Simulation summary

Calculations on the fluorine-on-oxygen substitutional defect in InGaZnO4 (amorphous, 270 K/ps cooling) with hybrid DFT (HSE06) (remark: a learned potential made the glass; not checked against measurements; the sites that gave a value needn't be typical) yield a standard deviation over sites of the Fermi level, counted upwards from the conduction band minimum, at which the ion takes two electrons and parts into a neutral O vacancy and a distant ion (charge +1) of 0.21 eV.